DFT results

- amorphous-phase InGaZnO₄, In atom (bonded to 6 O; 2.30 Å from the defect) at an O vacancy (charge 0; the missing O was bonded to 1 In and 2 Ga; nearest metals Ga at 1.6 Å, Ga at 1.8 Å, In at 2.3 Å, Zn at 2.9 Å and Zn at 3.0 Å): LAK on r2SCAN geometries (remark: such values missed their lab check, which had only other elements; a learned potential made the glass; the sign means little, as η is near 1) ¹¹⁵In quadrupolar coupling constant C_Q -188 MHz